DFT results

harmonic transition-state theory on r2SCAN+rVV10//rev-vdW-DF2 predicts that the reaction Ti(NH3)Br2* → Ti(NH3)Br* + Br* on N/Ti-terminated TiN(100) (remark: the same calculation in rev-vdW-DF2 missed its lab check on barriers; a lower minimum than the products' lies just after the saddle) has a log10 of the reverse rate coefficient in s⁻¹ per surface site at 300 °C, for unit coverages of the reacting species of 13.1.
harmonic transition-state theory on RPBE//rev-vdW-DF2 predicts that CO2(ads) → CO(ads) + O(ads) on Mo(110) at a C precoverage of 5.3 nm⁻² (supercell area of 1.12 nm²) (remark: the surface itself rearranges; the layer rearranges into a lower form than its reference; the layer has a lower arrangement that the search missed) has a log10 of the reverse rate coefficient in s⁻¹ per surface site at 300 °C, for unit coverages of the reacting species of -2.1.
harmonic transition-state theory on RPBE//rev-vdW-DF2 gives the reaction Mo((CH3)3CN)2(N(CH3)2)2* → Mo(CH3C(CH2)(CH3)N)((CH3)3CN)(N(CH3)2)2* + H* on Si-terminated hexagonal MoSi2(10-11) (remark: a lower path, on which other bonds change too, may exist) a log10 of the reverse rate coefficient in s⁻¹ per surface site at 300 °C, for unit coverages of the reacting species of -3.9 and a log10 of the reaction probability per incident gas molecule at 300 °C of -37.6.
harmonic transition-state theory on RPBE//rev-vdW-DF2 predicts that the reaction Si(CH3)3(OC(CF3)(CHC(CF3)(O)))* → Si(CH3)2(OC(CF3)(CHC(CF3)(O)))* + CH3* on Ru(0001) has a log10 of the reverse rate coefficient in s⁻¹ per surface site at 300 °C, for unit coverages of the reacting species of 0.8 and a log10 of the reaction probability per incident gas molecule at 300 °C of -19.3.